Calculated properties

Within PBE, TaNbAsP in Imm2 is found to have an average DOS within approximately ±0.4 eV of the Fermi level of 0.220 states/eV per atom.
Within PBEsol, ZrVCo2Si2 in Pmn21 (remark: doubtful: it includes the strain energy of another functional's geometry) is found to have an E_form of -0.75 eV per atom.
A (10-10) slab of alpha-sodium disulfide (17.7-Å-thick slab) was studied in PBEsol (remark: doubtful: it includes the strain energy of another functional's geometry), where its surface energy equals 0.45 J m-2.
O substituting for N in θ-TaN in P-6m2 (5.56% O) was studied in WC, where its average DOS within approximately ±0.4 eV of the Fermi level equals 0.072 states/eV per atom.
Within vdW-DF, SnPtS4 in C2/m is found to have a calculated band gap of 0.89 eV.
A neutral vacancy (V(Sb)) in A7 antimony (supercell size: 32 atoms, reference: pure elements) was studied in PBE+D4 (remark: doubtful: it includes the strain energy of another functional's geometry), where its E_f equals 1.85 eV. In the lab, Sb (rhombohedral, R-3m) shows a vacancy formation energy of 1.4 eV.
A (010) slab of GeSi2N4 in #11 (7.4-Å-thick slab) was studied in PBE, where its VBM depth below vacuum equals 5.84 eV.
VNbO4 in #22 was studied in PBE, where its average DOS within approximately ±0.4 eV of the Fermi level equals 0.518 states/eV per atom, its spin polarization near the Fermi level equals 87.59 % and its largest single-site spin moment (m_max) equals 1.357 Bohr magnetons.